Simulation summary

According to the study of a defect (r²SCAN, against HSE06's band edges, with one trapped carrier's self-interaction removed), the copper interstitial in Ag2(ClO4)(SCN) in C2/c has a defect formation energy at mid-gap under the most favorable growth conditions of 1.78 eV and a ΔEf of the interstitial (EF at mid-gap, μ of the pure element) of 1.01 eV.